## m-hafnia, O vacancy, O site, CN = 4, charge state 0
hybrid DFT (HSE06) results
remark: a lower structure may have been missed; this charge state may not be the stable one
distance of the 2 nearest-neighbour Hf atoms from the vacant lattice site: 2.13 Å
vacancy–Hf distance (3rd to 4th nearest Hf atoms): 2.23 Å
distance of the 2 nearest-neighbour O atoms from the vacant lattice site: 2.50 Å
radial distance r from the vacancy centre (3rd nearest O atom): 2.58 Å